First-principles data

1. YIr6B5 [C2/m]: r²SCAN ε1 at 633 nm 9.6, optical dielectric constant (imaginary part, 633 nm) 20